La on Cu's site in amorphous Cu50Ta50, mean over sites by PBEsol on r2SCAN geometries (remark: not checked against measurements; a learned potential made the glass; only 1 site gave a value; sites were chosen for an easy hop of the host's atom) → barrier to hop into a neighbouring Cu vacancy 0.23 eV